Nb2O3(100) surface (C2/c, No. 15)
functional: r2SCAN meta-GGA
work function φ: 3.00 eV

FeTe2(100) surface (C2/m, No. 12)
functional: r2SCAN+rVV10
work function φ: 4.85 eV

SnGaInGe2Te(112) surface (Pmma, No. 51)
functional: r2SCAN+rVV10
work function φ: 4.38 eV

Mo4W3Nb2(10-10) surface (P-3m1, No. 164)
functional: r2SCAN meta-GGA
work function φ: 3.96 eV

MnFe (Pnma), (210) surface, no spin
functional: DFT (PBEsol)
work function φ: 5.06 eV

MgNiTi4N6 (P21/m), (10-3) surface
functional: r2SCAN meta-GGA
work function φ: 3.63 eV

RuCo8BaSi4(001) surface (I4/mcm, No. 140)
functional: r2SCAN meta-GGA
work function φ: 2.85 eV

Mn2Be2Zn9As2Te10(100) surface (P42/nmc, No. 137)
functional: r2SCAN+rVV10
work function φ: 4.52 eV

Mn2C (Pbcn), (111) surface
functional: r2SCAN meta-GGA
work function φ: 3.81 eV

SnInV4Nb2(100) surface (Pmmn, No. 59)
functional: r2SCAN meta-GGA
work function φ: 4.51 eV

CuNiNb6(321) surface (Pm-3, No. 200)
functional: r2SCAN meta-GGA
work function φ: 3.84 eV

Zn2Sc(11-22) surface (P63/mmc, No. 194)
functional: r2SCAN meta-GGA
work function φ: 3.83 eV

CoReNb2B3(113) surface (Cmcm, No. 63)
functional: r2SCAN meta-GGA
work function φ: 4.59 eV

Tc2SmSi2(105) surface (I4/mmm, No. 139)
functional: r2SCAN meta-GGA
work function φ: 3.75 eV

Pd2Ni(210) surface (Pnma, No. 62)
functional: r2SCAN meta-GGA
work function φ: 4.82 eV

ferrite (Fe), (411) facet
functional: r2SCAN meta-GGA
work function φ: 3.82 eV
observed: Fe (Im-3m): work function = 4.7 eV (approximate value, photoelectric)

Fe2As(120) surface (Amm2, No. 38)
functional: r2SCAN meta-GGA
work function φ: 4.49 eV

ordered Ba0.5Sr0.5Ge2(10-12) surface (P-3m1, No. 164)
functional: r2SCAN meta-GGA
work function φ: 3.19 eV

Ru3TaB(211) surface (Pm-3m, No. 221)
functional: r2SCAN meta-GGA
work function φ: 4.50 eV

MnGaAl2As4 (I-42m), (102) surface
functional: r2SCAN meta-GGA
work function φ: 5.23 eV

Co2Mg3(110) surface (P4132, No. 213)
functional: r2SCAN meta-GGA
work function φ: 3.49 eV

AlTc2(105) surface (I4/mmm, No. 139)
functional: r2SCAN meta-GGA
work function φ: 4.38 eV

Ru3Rh (P63/mmc), (10-11) surface
functional: DFT (PBEsol)
work function φ: 4.98 eV

Ti3BO(100) surface (Pnma, No. 62)
functional: DFT (PBEsol)
work function φ: 3.75 eV